Simulation summary

SrMg2Bi2(0001)/PrOCl(001) interface by r2SCAN+rVV10 with HSE06 band edges (remark: 4f levels left out) => hole barrier from the film into the substrate 4.94 eV, electron barrier from the substrate into the film -0.392 eV
cubic ZnS(110)/Sc2Se3(001) interface by r2SCAN+rVV10 with HSE06 band edges => hole barrier from the film into the substrate -0.930 eV, electron barrier from the substrate into the film 1.22 eV